First-principles data

crystal	space group	system	functional	remark	result
2H-WS2 (space group P63/mmc) with Nb replacing 4.17% of the W atoms (7.7×10²⁰ cm⁻³)	-	bulk layered crystal, periodic array of neutral dopants, at the undoped r2SCAN+rVV10 lattice, no spin-orbit coupling	r2SCAN on r2SCAN+rVV10 geometries	not checked against measurements	Fermi level position below the VBM in a rigid-band model of the undoped host with the same number of holes 0.424 eV; N(E_F) of the undoped host with rigid bands at the same hole concentration 3.1e+21 per eV per cm³
the reaction Al(CH3CH(CH2)CH3)2F* → Al(CH3CH(CH2)CH3)F* + CH3CH(CH2)CH3* on Al-terminated Al3Ti(110)	-	-	harmonic transition-state theory on RPBE//rev-vdW-DF2	-	lg(k_fwd/s⁻¹) at 200 °C 9.3; lg(k_fwd/s⁻¹) at 300 °C 9.8; lg(k_fwd/s⁻¹) at 400 °C 10.1; log10 k_b (s⁻¹ per site, unit coverages) at 300 °C 6.0; log10 γ at 300 °C, γ = reaction probability per gas-surface collision -7.6
hexagonal Ti2AlC	P63/mmc	oxygen interstitial, under 1 bar each of H2O and H2, if no compound forms	PBEsol on rescaled r2SCAN geometries	not checked against measurements; beyond the dilute limit, so only a formal value	log₁₀ c_eq (dissolved O atoms per host atom, T = 100 °C) 16.9; log₁₀ c_eq (dissolved O atoms per host atom, T = 400 °C) 8.2; log₁₀ c_eq (dissolved O atoms per host atom, T = 800 °C) 4.3
single Pb atom inserted into an organosilicate glass network (SiCOH) with a 2:3 ratio of methyl groups to Si atoms	-	charge +2, mean over cells' lowest sites	r²SCAN	this method missed its lab check; the glass is a bond-switching model	first-neighbour distance of the Pb atom 2.46 angstrom
a-InGaO (In:Ga = 3:1)	-	mean spectrum of 32 random O atoms, defect-free, 1 eV broadening, energy scale calibrated to ZnO's measured peak	r2SCAN with half a core hole	not checked against measurements; a learned potential made the glass	O K-edge absorption intensity at the top of peak 1 of 2 (as a cross section) 0.96 Mb; O K-edge absorption cross section at the 2nd of 2 peaks 0.88 Mb
non-crystalline In–Ga–Zn oxide with [In]:[Ga]:[Zn] = 1:4:1	-	Zn atom (bonded to 4 O at 1.91 to 2.04 Å), defect-free, quenched sample 2	HSE06 on r2SCAN geometries	such values missed their lab check; a learned potential made the glass	⁶⁷Zn NMR quadrupolar coupling parameter C_Q 25.6 MHz
gas-phase electron-impact dissociative ionization e + WCl6 → WCl5⁺ + Cl + 2e	-	-	PBE0-D3(BJ)//ωB97X-D3(BJ)	not checked against measurements	thermochemical threshold E_th(0 K) 10.72 eV
Si(100)-p(2×2) (clean, buckled dimers)	-	surface Si atom (bonded to H and 3 Si; 0.3 Å below the adsorbate-free surface's top heavy atom) beside reacted AsH3 (split into AsH2 (on Si) and H (on Si)), coverage 0.85 per nm²	r2SCAN on r2SCAN+rVV10 geometries	other products may be lower	Bader atomic charge q(Si) in the electronic ground state 0.67 e; Q_Bader of Si (final state, incl. core-hole charge) -0.71 e
(0001) surface of ruthenium with every fcc hollow occupied by one hydrogen atom	-	N atom (in C11H24HfN3, which has no bond to the surface; bonded to 2 C and Hf; one of 2 alike) of reacted HfCp(NMe2)3 (turned into C11H24HfN3 (with H from the slab, with no bond to the surface)), coverage 0.99 per nm²	r2SCAN ΔSCF on r2SCAN+rVV10 geometries	not checked against measurements; other products may be lower; the hole is probably overscreened in this small cell; a charge-transfer final state, so the main line may lie higher	E_B(N 1s) + Φ(adsorbate-free surface) − E_B(N 1s, N bonded to 2 C and Hf in gas-phase HfCp(NMe2)3) 1.24 eV; final-state (screening) part of the N 1s shift (relative to N bonded to 2 C and Hf in gaseous HfCp(NMe2)3, after adding the adsorbate-free surface's work function) -1.41 eV
a-InGaZnO4 obtained at a quenching rate of 270 K ps⁻¹	-	Ga atom (bonded to 5 O; 3.63 Å from the defect) at an O vacancy holding one H (charge -1; as H on metal; the missing O was bonded to 1 In and 3 Zn; nearest metals In at 1.6 Å, In at 1.8 Å, Zn at 2.0 Å, Zn at 3.6 Å and In at 3.9 Å)	LAK on r2SCAN geometries	such values missed their lab check; a learned potential made the glass; metals trap two of the electrons, and in HSE06 such forms are almost never as stable as charge +1; includes a lasting rearrangement of the glass	gallium-71 quadrupolar coupling C_Q 16.3 MHz
non-crystalline In–Ga–Zn oxide with [In]:[Ga]:[Zn] = 1:1:2	-	Ga atom (bonded to 4 O at 1.81 to 1.87 Å), defect-free, quenched sample 1	HSE06 on r2SCAN geometries	such values missed their lab check; a learned potential made the glass	gallium-71 quadrupolar coupling C_Q -10.8 MHz
aqueous oxidation of the Si-H bond of Si(OH)-H on an edge of a ten-atom cage cut from silicon and capped with H, as on a (100) face (a cluster model of silicon) by H2O2	-	3 further explicit waters, etchant at 1 mol/L, multistep oxidation	PBE0-D3(BJ)/SMD//B3LYP-D4	this method missed its lab check	Gibbs free energy of activation ΔG‡ at 25 °C for the greatest climb from the reactants or any previously reached minimum 102.6 kJ/mol; log10 of the pseudo-first-order Eyring rate constant per bond in s⁻¹ at 25 °C and 1 mol/L etchant -5.2
thermal ALD recipe for PtSi (pulse order: PtF6, SiH2Cl2) on PtSi(011) with Si surface termination (b < a < c cell)	-	doses: 10 Pa for 2 s then 100 Pa for 10 s, with 5 s purges	a mean-field microkinetic model on r2SCAN+rVV10//rev-vdW-DF2 (worse than guessing on published processes)	this model missed its lab check; saturation is unsure, as dense layers rebuild the surface; no growth of PtSi; that may be false, as this functional puts deposition too far uphill; not yet steady	net Pt GPC at 100 °C 0.00 atoms/nm²; net Si GPC at 100 °C 0.00 atoms/nm²
gaseous MoOFCl	-	name: chlorofluorooxomolybdenum	ωB97X-D3(BJ)	-	Hirshfeld atomic charge of Mo 0.82 e; Hirshfeld atomic charge of O -0.31 e; Hirshfeld atomic charge of F -0.28 e; Hirshfeld atomic charge of Cl -0.23 e; Hirshfeld ρ_s(Mo) 1.87; Hirshfeld ρ_s(O) -0.05
SiH4(ads) → SiH3(ads) + H(ads) on Mo(110) at a Cl precoverage of 8.9 nm⁻²	-	1.12 nm² cell	r2SCAN+rVV10//rev-vdW-DF2	the same calculation in rev-vdW-DF2 missed its lab check on clean surfaces' barriers; an adsorbed state may be short-lived; it may split as it lands; the layer rearranges into a higher form than its reference, and a lower one may exist; the barrier may be far too high, as the top wasn't joined to the reactant; getting through the layer probably has a higher barrier; no saddle, as the path falls straight to the products	energy barrier of the proposed pathway from the adsorbed reactant 0.22 eV
AbA/BaB/AbA-stacked 3-layer WS2	-	sites lettered from the bottom, anions in capitals	rev-vdW-DF2	not checked against measurements	valence band edge E_v relative to the vacuum above the top surface -5.444 eV; conduction band edge with respect to the vacuum level above the slab -4.251 eV
otherwise H-covered 4H-SiC(0001)	-	reaction SiHCl(g) → SiHCl* (addition to dangling bonds; one Si atom bonds to the bare site) at a bare Si atom, a neighbouring Si bears H, 0.98 nm² cell	r2SCAN+rVV10	this method missed its lab check on barriers; no saddle was found	energy barrier measured from the start of the path 0.00 eV
Al0.75Sc0.25N in the wurtzite structure with 4.17% of its cations and 4.17% of its nitrogen atoms removed to form compensating vacancies	-	stress-free, one quasi-random Al34Sc12N46 cell, uniform polarization reversal through the layered hexagonal structure	LDA	the same calculation in r2SCAN+rVV10 missed its lab check; real films switch at far lower fields	theoretical intrinsic coercivity from the steepest slope of the polarization-reversal path, forward 8.8 MV/cm; homogeneous-switching coercive field from the path's steepest slope, backward 10.8 MV/cm
an adlayer of atomic N on Ni(111)	-	0.85 nm² cell	r2SCAN+rVV10//rev-vdW-DF2	not checked against measurements; at best metastable in rev-vdW-DF2; lies above a mixture of thinner and denser layers in rev-vdW-DF2; its magnetic state may differ from rev-vdW-DF2's; may be far too high, as forms that rebuild the surface were set aside	average formation energy per adsorbate with respect to N2 gas, 13.0 adsorbates/nm² 0.36 eV
single Nb_Si defect in the first atomic layer of Ni/Si-terminated NiSi(111)	-	axes b < a < c	r2SCAN+rVV10 on rescaled rev-vdW-DF2 geometries	the same calculation in rev-vdW-DF2 missed its lab check on pure metals	substitution energy of Nb for Si relative to bulk Nb and bulk Si 1.18 eV; E_segr from a like site at 4.9 Å depth to this site (negative if exothermic) -0.48 eV
HNMe2 adsorbed on a free monolayer of WSe2	-	coverage 0.66 per nm², intact	rev-vdW-DF2//r2SCAN+rVV10	not checked against measurements	E_slab+ads − E_slab − E_ads,free -0.35 eV
C2H4 on the (111) surface of rhodium precovered with 4.0 CH species per nm²	-	1.01 nm² cell	rev-vdW-DF2	-	d(C_ads–Rh_surf), shortest 2.16 angstrom; longest C-H bond length in the adsorbate 1.10 angstrom; d(C–C) in the adsorbate 1.41 angstrom
rutile SnO2	P42/mnm	substitutional calcium on the tin site	DD-RSH-CAM	the host's gap may be too wide	acceptor level (0/-) above E_v 2.11 eV; acceptor level (0/-) below E_c 2.03 eV; double acceptor level (-/2-) above E_v 2.41 eV; double acceptor level (-/2-) below E_c 1.73 eV
non-crystalline In–Ga–Zn oxide with [In]:[Ga]:[Zn] = 2:1:3	-	O atom (bonded to 2 In and 2 Zn; 2.65 Å from the defect) at an O vacancy holding one H (charge -1; as H on metal; the missing O was bonded to 1 In, 1 Ga and 2 Zn; nearest metals In at 1.9 Å, Ga at 1.9 Å, Zn at 2.4 Å, Zn at 2.4 Å and Zn at 3.4 Å)	r²SCAN	such values missed their lab check; a learned potential made the glass; it may ionize in a larger cell; metals trap two of the electrons, and in HSE06 such forms are almost never as stable as charge +1	¹⁷O NMR quadrupolar coupling parameter C_Q 2.51 MHz; asymmetry parameter of the nuclear quadrupole interaction 0.40